Computed values

- BaAuGe (No. 198): r2SCAN shortest Au–Ge bond length 2.53 Å, shortest Ba–Ge bond length 3.38 Å
- La2Pt5Al3 (Ibam): r2SCAN shortest Pt–Al bond length 2.44 Å, shortest La–Pt bond length 3.19 Å
- MnCu₆Zn₂ (No. 12): r2SCAN nearest-neighbour Cu–Cu distance 2.54 Å, shortest Cu–Zn bond length 2.54 Å, shortest Mn–Cu bond length 2.57 Å
- Pd₅CuAl₂ (No. 55): r2SCAN shortest Pd–Cu bond length 2.52 Å, shortest Pd–Al bond length 2.57 Å
- Na₃YbCl₆ (No. 146): r²SCAN+rVV10 shortest Yb–Cl bond length 2.59 Å, shortest Na–Cl bond length 2.72 Å
- C4H12Cu3N20 (P-1): r²SCAN+rVV10 shortest N–H bond length 1.02 Å, shortest C–H bond length 1.09 Å, nearest-neighbour N–N distance 1.14 Å, shortest C–N bond length 1.47 Å, shortest Cu–N bond length 1.93 Å
- LiTiO₂ (No. 2): r²SCAN+U shortest Ti–O bond length 1.99 Å, shortest Li–O bond length 2.14 Å
- TiNb₂S₆ (No. 12): r²SCAN+rVV10 shortest Ti–S bond length 2.43 Å, shortest Nb–S bond length 2.46 Å
- AcTl₃ (No. 221): r2SCAN shortest Ac–Tl bond length 3.52 Å
- LaYB₁₂ (No. 123): r2SCAN nearest-neighbour B–B distance 1.62 Å, shortest Y–B bond length 3.01 Å, shortest La–B bond length 3.03 Å
- KLi₂YI₆ (No. 146): r²SCAN+rVV10 shortest Li–I bond length 2.92 Å, shortest Y–I bond length 3.03 Å, shortest K–I bond length 3.34 Å
- NaLaPd₂In₄ (No. 38): r2SCAN shortest Pd–In bond length 2.73 Å, shortest Na–Pd bond length 2.87 Å, shortest La–Pd bond length 2.89 Å
- TlLaCdCl₆ (No. 163): r²SCAN+rVV10 shortest Cd–Cl bond length 2.64 Å, shortest La–Cl bond length 2.80 Å, shortest Tl–Cl bond length 3.16 Å
- NiTi₃V₂(PO₄)₆ (No. 146): r²SCAN+U shortest P–O bond length 1.48 Å, shortest Ti–O bond length 1.87 Å, shortest Ni–O bond length 1.98 Å, shortest V–O bond length 2.15 Å
- Tl₄SnSe₃ (No. 140): r²SCAN+rVV10 shortest Tl–Se bond length 2.96 Å, shortest Sn–Se bond length 3.13 Å
- Mg₂ZrRh₃ (No. 164): r2SCAN shortest Mg–Rh bond length 2.67 Å, shortest Zr–Rh bond length 2.71 Å
- YRhIrGe₂ (No. 129): r2SCAN shortest Rh–Ge bond length 2.40 Å, shortest Ir–Ge bond length 2.48 Å, shortest Y–Ge bond length 3.19 Å
- Ba₂AuIn (No. 123): r2SCAN shortest Ba–Au bond length 3.47 Å, shortest Ba–In bond length 3.69 Å
- NbMnPd6 (P4/mmm): r2SCAN shortest Nb–Pd bond length 2.75 Å, nearest-neighbour Pd–Pd distance 2.75 Å, shortest Mn–Pd bond length 2.78 Å
- Rb₂SrYbAs₂ (No. 115): r²SCAN+rVV10 shortest Sr–As bond length 3.02 Å, shortest Yb–As bond length 3.02 Å, shortest Rb–As bond length 3.45 Å
- Eu3AsBr3 (Pm-3m): r²SCAN+rVV10 shortest Eu–As bond length 3.04 Å, shortest Eu–Br bond length 3.04 Å
- Ca₂Pd₃Sn₂ (No. 12): r2SCAN shortest Pd–Sn bond length 2.67 Å, shortest Ca–Pd bond length 3.07 Å
- ScNiAl₄ (No. 63): r2SCAN shortest Ni–Al bond length 2.31 Å, nearest-neighbour Al–Al distance 2.60 Å, shortest Sc–Al bond length 2.89 Å
- CsU₂(PO₄)₃ (No. 14): r²SCAN+U shortest P–O bond length 1.53 Å, shortest U–O bond length 2.20 Å, shortest Cs–O bond length 3.09 Å
- C₂₆H₂₆Br₂CuN₆O₂S₂ (No. 2): r²SCAN+rVV10 shortest N–H bond length 1.03 Å, shortest H–C bond length 1.08 Å, shortest C–O bond length 1.25 Å, shortest N–C bond length 1.34 Å, nearest-neighbour C–C distance 1.38 Å, shortest C–S bond length 1.75 Å
- Sr₂MgAsP (No. 36): r²SCAN+rVV10 shortest Mg–As bond length 2.63 Å, shortest Mg–P bond length 2.69 Å, shortest Sr–As bond length 3.03 Å
- Y₄Ru₂Ag (No. 166): r2SCAN shortest Y–Ru bond length 2.88 Å, shortest Y–Ag bond length 3.03 Å
- CePu₄Co₃ (No. 127): r2SCAN shortest Ce–Co bond length 2.43 Å, shortest Pu–Co bond length 2.71 Å
- NaLaCdCl₆ (No. 163): r²SCAN+rVV10 shortest Cd–Cl bond length 2.64 Å, shortest La–Cl bond length 2.80 Å, shortest Na–Cl bond length 2.81 Å
- Rb₂Cu₃NiF₁₂ (No. 166): r²SCAN+U shortest Cu–F bond length 1.88 Å, shortest Ni–F bond length 1.98 Å, shortest Rb–F bond length 3.02 Å
- C6H4CuN6O4 (C2/m): r²SCAN+rVV10 shortest C–H bond length 1.08 Å, shortest O–N bond length 1.23 Å, shortest C–N bond length 1.33 Å, nearest-neighbour C–C distance 1.39 Å, shortest Cu–N bond length 1.99 Å
- PbAlIO₆ (No. 149): r2SCAN shortest I–O bond length 1.89 Å, shortest Al–O bond length 1.91 Å, shortest Pb–O bond length 2.56 Å